Calculated properties

Within HSE06 with spin-orbit coupling where it matters, over all directions, Al$_3$CuSb$_2$Te$_2$ in #115 is found to have an electron band mass of 0.25 m0.